Simulation summary

According to DFT-LDA, TaMnRuGa in F-43m has an electronic DOS in a window of about ±0.2 eV centered on the Fermi energy of 0.946 states/eV per atom, an average vF of 2.107 10⁵ m/s, a spin polarization around the Fermi energy of -61.35 % and a largest on-site spin moment of 0.717 Bohr magnetons. At the r²SCAN+D4 level, a nanosheet of orthorhombic LaAt₃ in Cmcm (2 layers) shows a CBM effective mass of 1.33 mₑ. According to HSE06 hybrid DFT, the Vac_Ge[0] defect in tetragonal CoWGe₂Si₂ in P4/mmm (24-atom cell) has an electronic DOS in a window of about ±0.4 eV centered on the Fermi energy of 0.186 states/eV per atom. According to rev-vdW-DF2, a tetragonal ZnPd₆Si(100) slab in I4/mmm (4.0 Å film) (remark: doubtful) has an electronic DOS in a window of about ±0.2 eV centered on the Fermi energy of 0.573 states/eV per atom. At the r2SCAN meta-GGA level, the (11-20) surface of In4P3Sb in R3m (4.3 Å film) shows a calculated direct band gap of 2.075 eV. According to DFT (PBEsol), a monoclinic Zr₃Fe₂Si₄(010) slab in C2/m (3.9 Å film) has an electron work function of 3.75 eV. According to DFT (PBEsol), tetragonal AlAg₃Mg₄ in P4/mmm has an electronic DOS in a window of about ±0.4 eV centered on the Fermi energy of 0.302 states/eV per atom. At the HISS level, the (11-20) surface of Hg2Zn3Se2Te3 in R3m (8.6 Å film) shows a calculated direct band gap of 2.102 eV. At the SCAN level, Mn substituting for Ir in NaMgIrH6 in F-43m (1 in 4) shows a calculated widest band gap in the vicinity of the Fermi level of 2.689 eV and a calculated occupied-unoccupied gap of 0.000 eV. According to DFT (PBEsol), the Sr_Ba defect in monoclinic CuIrBa in C2/m (1 in 12) has an energy of substitution of -0.11 eV. According to EV93, a trigonal CdPb₂STe₂(112̄0) slab in P3̄m1 (8.7 Å film) has an E_vac − E_VBM of 4.43 eV. At the HSE06 hybrid DFT level, an orthorhombic CdMgO₂(001) slab in Pmmn (12.8 Å film) shows a calculated direct band gap of 2.032 eV. According to SevenNet-l3i5 (machine-learned potential), tetragonal Ag₂KCsF₆ in I422 (remark: doubtful) has a ΔH_mix relative to CsAgF₃ (I4/mcm) and KAgF₃ (I4/mcm) of 2.288 meV atom⁻¹. At the HSE06 hybrid DFT level, tetragonal BiSn₄Ga₂As in I4̄ shows a V/N of 31.5 Å3/atom. At the r2SCAN meta-GGA level, a cubic AuW(110) slab in Pm3̄m (13.6 Å film) shows an E_surf of -0.06 J/m^2. According to DFT (PBEsol), orthorhombic GaY₃S₆ in Cmc2₁ (remark: doubtful) has a directional harmonic mean hole mass ⟨1/mh*⟩⁻¹ of 0.547 mₑ. According to DFT (PBEsol), the (101) surface of CaIr2Zn4 in I4/mmm (12.3 Å film) has an electronic DOS in a window of about ±0.2 eV centered on the Fermi energy of 0.581 states/eV per atom. According to HSE06 hybrid DFT, a tetragonal TiZrMg₂(110) slab in P4mm (6.3 Å film) (remark: doubtful: it includes the strain energy of another functional's geometry) has an E_surf of 1.40 J/m^2. According to PET-MAD-S 1.6 (machine-learned potential), a tetragonal Au₈Pd(110) slab in I4/mmm (6.1 Å film) has an E_surf of 1.08 J/m^2. According to rev-vdW-DF2, the Re_W defect in tetragonal Al₅WNbTi in P4/mmm (1 in 4) (remark: doubtful: it includes the strain energy of another functional's geometry) has an energy of substitution of 0.10 eV. At the r²SCAN+rVV10 level, Fe substituting for Ni in HfCoNiIn in F-43m (1 in 8) shows an energy of substitution of 1.07 eV. According to PET-OMat-S (machine-learned potential), the Vac_Nb[0] defect (site 1 of 3) in orthorhombic Nb₃TaC₂ in Pmn2₁ (24-atom cell, from the pure elements) has a formation enthalpy of 4.10 eV. At the r2SCAN meta-GGA level, a tetragonal BiNi₂LaAs(100) slab in P4/nmm (6.6 Å film) (remark: doubtful) shows an electronic DOS in a window of about ±0.2 eV centered on the Fermi energy of 0.596 states/eV per atom. According to r2SCAN meta-GGA, trigonal Zn₂SiO₄ in P3̄m1 has a formation enthalpy of -2.16 eV per atom. Measurements on Zn2SiO4 (willemite, R-3) find a formation enthalpy of -1636.5 kJ/mol, or -2.423 eV/atom (298 K). At the optB88-vdW level, the Cl_Se defect (site 2 of 4) in trigonal WTaSe₂Te₂ in P3m1 (1 in 12) shows an electronic DOS in a window of about ±0.4 eV centered on the Fermi energy of 0.395 states/eV per atom. According to EAM (force field), a tetragonal W₃Ta₅(110) slab in P4/mmm (9.1 Å film) has an E_surf of 2.13 J/m^2. According to r2SCAN meta-GGA, hexagonal Ga₂Gd in P6/mmm has a net magnetic moment μ of 2.43 μB per atom. According to HSE06 hybrid DFT, a hexagonal Hf₂GeN(112̄0) slab in P6₃/mmc (6.4 Å film) has a calculated Eg of 0.00 eV. At the mBEEF level, a tetragonal GaFe₂Ti₃(101) slab in P4/mmm (8.3 Å film) shows an electron work function of 3.77 eV. According to DFT (PBEsol), a tetragonal CuUBa₂O₆(100) slab in I4/m (5.7 Å film) has a CBM depth below vacuum of 3.88 eV. At the DFT (PBEsol) level, GaAl3N2P2 in Cm (remark: without LO-TO splitting) shows an ω_max(Γ) of 653 cm^-1. According to r²SCAN+SOC, the Sn_Cu defect in CsCl-type CuPd (1 in 16) has an energy of substitution of -1.80 eV.